Computed values

- intermetallic La4ZnIn3 (space group P4/mmm): DFT (r2SCAN) abs. cross section per particle volume (small sphere in water, 400–700 nm) 18 μm²/μm³, abs. cross section per particle volume (small sphere in water, 700–1350 nm) 4.4 μm²/μm³